First-principles data

amorphous In-Ga oxide (In:Ga = 3:1), O atom (bonded to 2 In and 1 Ga; 3.48 Å from the defect) at interstitial H (charge +1; as a hydroxyl; nearest metals Ga at 2.4 Å, In at 2.5 Å, Ga at 2.5 Å, In at 2.5 Å and In at 2.6 Å) / r2SCAN (remark: not checked against measurements; a learned potential made the glass; the structure isn't a minimum in HSE06; without the cell's charged background, about 0.2 eV higher per unit of positive charge; with the core hole its sign may differ) / initial-state O 1s binding-energy shift (relative to its element's mean in the defect-free film): -0.02 eV / initial-state O 1s binding-energy shift (relative to the same atom without the defect): 0.11 eV
a-InGaZnO4, O atom (bonded to 3 In and 1 Zn; 3.55 Å from the defect) at interstitial H (charge -1; as H on metal; nearest metals In at 1.8 Å, In at 1.9 Å, Ga at 3.1 Å, Ga at 3.2 Å and Zn at 3.4 Å) / r2SCAN (remark: not checked against measurements; a learned potential made the glass; usually not the lowest form at this charge; includes a lasting rearrangement of the glass; without the cell's charged background, about 0.2 eV higher per unit of positive charge; with the core hole its sign may differ) / initial-state O 1s binding-energy shift (relative to its element's mean in the defect-free film): -0.34 eV / initial-state O 1s binding-energy shift (relative to the same atom without the defect): -0.04 eV
amorphous oxide with a metal composition of In:Ga:Zn = 1:1:2, O atom (bonded to 1 In, 1 Ga and 1 Zn; 3.02 Å from the defect) at interstitial H (charge -1; as H on metal; nearest metals Zn at 1.7 Å, In at 1.9 Å, Ga at 2.9 Å, Zn at 3.4 Å and Zn at 3.5 Å) / r2SCAN (remark: not checked against measurements; a learned potential made the glass; usually not the lowest form at this charge; without the cell's charged background, about 0.2 eV higher per unit of positive charge; with the core hole its sign may differ) / initial-state O 1s binding-energy shift (relative to its element's mean in the defect-free film): -0.13 eV / initial-state O 1s binding-energy shift (relative to the same atom without the defect): 0.12 eV
amorphous indium zinc oxide with an atomic In:Zn ratio of 1:5, O atom (neighbours Zn at 1.94 Å (which has 4 O), Zn at 1.95 Å (4 O), Zn at 1.97 Å (3 O), Zn at 2.01 Å (3 O); 2.65 Å from the defect) at an O vacancy (charge 0; the missing O was bonded to 4 Zn; nearest metals Zn at 1.5 Å, Zn at 1.8 Å, Zn at 2.0 Å, Zn at 2.4 Å and Zn at 3.2 Å) / r2SCAN (remark: not checked against measurements; a learned potential made the glass; with the core hole its sign may differ) / initial-state O 1s binding-energy shift (relative to its element's mean in the defect-free film): 0.25 eV / initial-state O 1s binding-energy shift (relative to the same atom without the defect): 0.18 eV
amorphous oxide with a metal composition of In:Ga:Zn = 3:1:2, O atom (bonded to 2 In and 1 Ga; 3.49 Å from the defect) at interstitial H (charge -1; as H on metal; nearest metals Ga at 1.7 Å, In at 1.9 Å, Zn at 2.2 Å, Ga at 3.0 Å and In at 3.4 Å) / r2SCAN (remark: not checked against measurements; a learned potential made the glass; the structure isn't a minimum in HSE06; usually not the lowest form at this charge; without the cell's charged background, about 0.2 eV higher per unit of positive charge; with the core hole its sign may differ) / initial-state O 1s binding-energy shift (relative to its element's mean in the defect-free film): -0.05 eV / initial-state O 1s binding-energy shift (relative to the same atom without the defect): -0.10 eV
amorphous oxide with a metal composition of In:Ga:Zn = 2:1:3, O atom (bonded to 3 In; to 3 In and 1 Zn without the defect; 2.41 Å from the defect) at an O vacancy holding one H (charge -1; as H on metal; the missing O was bonded to 1 In, 2 Ga and 1 Zn; nearest metals Ga at 1.3 Å, In at 1.7 Å, Zn at 2.7 Å, Ga at 3.1 Å and Zn at 3.3 Å) / r2SCAN (remark: not checked against measurements; a learned potential made the glass; metals trap two of the electrons, and in HSE06 such forms are almost never as stable as charge +1; without the cell's charged background, about 0.2 eV higher per unit of positive charge; with the core hole its sign may differ) / initial-state O 1s binding-energy shift (relative to its element's mean in the defect-free film): -0.35 eV / initial-state O 1s binding-energy shift (relative to the same atom without the defect): -0.54 eV
amorphous gallium zinc oxide with an atomic Ga:Zn ratio of 1:5, O atom (bonded to 1 Ga and 2 Zn; to 4 Zn without the defect; 2.65 Å from the defect) at an O vacancy holding two H (charge 0; as two H on metals; the missing O was bonded to 2 Ga and 1 Zn; nearest metals Ga at 1.7 Å, Zn at 1.9 Å, Ga at 2.9 Å, Zn at 3.4 Å and Zn at 3.6 Å) / r2SCAN (remark: not checked against measurements; a learned potential made the glass; includes a lasting rearrangement of the glass; with the core hole its sign may differ) / initial-state O 1s binding-energy shift (relative to its element's mean in the defect-free film): -0.33 eV / initial-state O 1s binding-energy shift (relative to the same atom without the defect): -0.09 eV
amorphous oxide with a metal composition of In:Ga:Zn = 5:1:6, O atom (bonded to 2 In and 2 Zn; 2.87 Å from the defect) at an O vacancy holding two H (charge 0; as two H on metals; the missing O was bonded to 3 In; nearest metals In at 2.0 Å, In at 2.4 Å, In at 2.5 Å, In at 2.6 Å and In at 3.1 Å) / r2SCAN (remark: not checked against measurements; a learned potential made the glass; includes a lasting rearrangement of the glass; with the core hole its sign may differ) / initial-state O 1s binding-energy shift (relative to its element's mean in the defect-free film): -0.09 eV / initial-state O 1s binding-energy shift (relative to the same atom without the defect): -0.10 eV
amorphous In-Zn oxide (In:Zn = 1:1), O atom (bonded to 1 In and 3 Zn; 2.87 Å from the defect) at an O vacancy (charge 0; the missing O was bonded to 1 In and 3 Zn; nearest metals In at 1.7 Å, Zn at 1.7 Å, Zn at 1.7 Å, Zn at 2.6 Å and Zn at 3.3 Å) / r2SCAN (remark: not checked against measurements; a learned potential made the glass; with the core hole its sign may differ) / initial-state O 1s binding-energy shift (relative to its element's mean in the defect-free film): 0.10 eV / initial-state O 1s binding-energy shift (relative to the same atom without the defect): 0.25 eV
amorphous In-Ga-Zn oxide (In:Ga:Zn = 2:2:1), O atom (bonded to 2 In and 1 Ga; 2.79 Å from the defect) at interstitial H (charge -1; as H on metal; nearest metals In at 1.9 Å, In at 1.9 Å, Zn at 3.0 Å, Ga at 3.3 Å and In at 3.4 Å) / r2SCAN (remark: not checked against measurements; a learned potential made the glass; usually not the lowest form at this charge; without the cell's charged background, about 0.2 eV higher per unit of positive charge; with the core hole its sign may differ) / initial-state O 1s binding-energy shift (relative to its element's mean in the defect-free film): -0.56 eV / initial-state O 1s binding-energy shift (relative to the same atom without the defect): -0.19 eV
amorphous In-Ga-Zn oxide (In:Ga:Zn = 2:1:1), O atom (bonded to 2 In and 2 Zn; 3.73 Å from the defect) at an O vacancy (charge 0; the missing O was bonded to 3 In and 1 Zn; nearest metals In at 1.8 Å, In at 2.0 Å, Zn at 2.1 Å, In at 2.6 Å and Ga at 3.3 Å) / r2SCAN (remark: not checked against measurements; a learned potential made the glass; with the core hole its sign may differ) / initial-state O 1s binding-energy shift (relative to its element's mean in the defect-free film): 0.40 eV / initial-state O 1s binding-energy shift (relative to the same atom without the defect): -0.19 eV
a-Ga2O3, O atom (bonded to 3 Ga; 3.91 Å from the defect) at an O vacancy (charge +2; the missing O was bonded to 4 Ga; nearest metals Ga at 2.1 Å, Ga at 2.2 Å, Ga at 2.3 Å, Ga at 2.4 Å and Ga at 3.3 Å) / r2SCAN (remark: not checked against measurements; a learned potential made the glass; without the cell's charged background, about 0.2 eV higher per unit of positive charge; with the core hole its sign may differ) / initial-state O 1s binding-energy shift (relative to its element's mean in the defect-free film): 1.00 eV / initial-state O 1s binding-energy shift (relative to the same atom without the defect): 0.48 eV
a-In2O3, O atom (bonded to 4 In; 2.21 Å from the defect) at interstitial H (charge -1; as a hydroxyl; nearest metals In at 2.6 Å, In at 2.7 Å, In at 2.7 Å, In at 2.8 Å and In at 2.9 Å) / r2SCAN (remark: not checked against measurements; a learned potential made the glass; it may ionize in a larger cell; metals trap two of the electrons, and in HSE06 such forms are almost never as stable as charge +1; without the cell's charged background, about 0.2 eV higher per unit of positive charge; with the core hole its sign may differ) / initial-state O 1s binding-energy shift (relative to its element's mean in the defect-free film): 0.00 eV / initial-state O 1s binding-energy shift (relative to the same atom without the defect): -0.49 eV
amorphous In-Ga-Zn oxide (In:Ga:Zn = 1:2:1), O atom (bonded to 1 In and 3 Zn; 3.11 Å from the defect) at interstitial H (charge -1; as H on metal; nearest metals Zn at 1.7 Å, In at 2.0 Å, In at 2.6 Å, Zn at 3.0 Å and Ga at 3.1 Å) / r2SCAN (remark: not checked against measurements; a learned potential made the glass; usually not the lowest form at this charge; without the cell's charged background, about 0.2 eV higher per unit of positive charge; with the core hole its sign may differ) / initial-state O 1s binding-energy shift (relative to its element's mean in the defect-free film): 0.15 eV / initial-state O 1s binding-energy shift (relative to the same atom without the defect): 0.07 eV
amorphous oxide with a metal composition of In:Ga:Zn = 1:4:1, O atom (bonded to 2 Ga and 1 Zn; 2.86 Å from the defect) at an O vacancy (charge +2; the missing O was bonded to 1 In and 2 Ga; nearest metals Ga at 2.6 Å, In at 2.7 Å, Ga at 3.1 Å, Ga at 3.3 Å and Zn at 3.4 Å) / r2SCAN (remark: not checked against measurements; a learned potential made the glass; includes a lasting rearrangement of the glass; without the cell's charged background, about 0.2 eV higher per unit of positive charge; with the core hole its sign may differ) / initial-state O 1s binding-energy shift (relative to its element's mean in the defect-free film): 0.77 eV / initial-state O 1s binding-energy shift (relative to the same atom without the defect): 0.03 eV
amorphous oxide with a metal composition of In:Ga:Zn = 4:2:3, O atom (bonded to 2 In and 2 Ga; 3.48 Å from the defect) at an O vacancy holding one H (charge -1; as H on metal; the missing O was bonded to 3 In and 1 Zn; nearest metals In at 2.2 Å, In at 2.2 Å, Zn at 2.3 Å, In at 2.3 Å and Ga at 3.2 Å) / r2SCAN (remark: not checked against measurements; a learned potential made the glass; it may ionize in a larger cell; metals trap two of the electrons, and in HSE06 such forms are almost never as stable as charge +1; without the cell's charged background, about 0.2 eV higher per unit of positive charge; with the core hole its sign may differ) / initial-state O 1s binding-energy shift (relative to its element's mean in the defect-free film): 0.92 eV / initial-state O 1s binding-energy shift (relative to the same atom without the defect): 0.10 eV